In5GaAl2Sb8 in Imm2 | PET-MAD-S 1.6 (machine-learned potential) | ΔE_f -0.23 eV per atom
NaAlGe in P4/nmm | PBE | ΔE_f -0.19 eV per atom
Ag5Cl3Br2 in Immm | PBEsol | ΔE_f -0.40 eV per atom
BaAgAs in P6_3/mmc | PBE (remark: doubtful: it includes the strain energy of another functional's geometry) | ΔE_f -0.80 eV per atom
Pr2InGe2 in P4/mbm | MACE-MPA-0 (machine-learned potential) | ΔE_f -0.74 eV per atom
InGaO3 in R32 | PBEsol+D3(BJ) | ΔE_f -1.80 eV per atom
Pd4Ni2Sn2Ge in Pm | MACE-MPA-0 (machine-learned potential) | ΔE_f -0.39 eV per atom
Tl2Te5 in I4/m | PBE+D3(BJ) | ΔE_f -0.09 eV per atom
SnGe5 in C2/m | LAK (remark: doubtful: it includes the strain energy of another functional's geometry) | ΔE_f 0.04 eV per atom
LiTaO3 in Cmcm | LDA (remark: doubtful: it includes the strain energy of another functional's geometry) | ΔE_f -2.87 eV per atom [experiment: LiTaO3 (hexagonal, R3c): formation enthalpy -1419.2 kJ/mol (298 K)]
AgCu3O2 in Cmce | MACE-MPA-0 (machine-learned potential) | ΔE_f -0.43 eV per atom
YB12 in Fm-3m | PET-OMat-S (machine-learned potential) | ΔE_f -0.23 eV per atom
Ga4AlN5 in Imm2 | PBE | ΔE_f -0.63 eV per atom
AuAlO2 in R-3m | PBE (remark: doubtful: it includes the strain energy of another functional's geometry) | ΔE_f -1.85 eV per atom
ZrSnSe4 in P2/m | PET-OMat-S (machine-learned potential) (remark: doubtful: it includes the strain energy of another functional's geometry) | ΔE_f -0.77 eV per atom
Pd2SiGe in Pmc2_1 | PBE (remark: doubtful: it includes the strain energy of another functional's geometry) | ΔE_f -0.46 eV per atom